Calculated properties

At the hybrid DFT (HSE06) level, the complex formed by Mg substituting for Ti and a missing O atom in rutile titania (P4₂/mnm, tetragonal) (charge -1, spin 1/2, about C1 symmetry, nucleus: Ti with 6 O at 1.88 to 2.02 Å, 2.93 Å from the atom with the most spin) (remark: hardly checked against measurements for such a metal; much of the isotropic part may be the PAW potential's error; the orbital term is left out, and may be large) shows an isotropic hyperfine parameter a for ⁴⁷Ti of -0.29 MHz.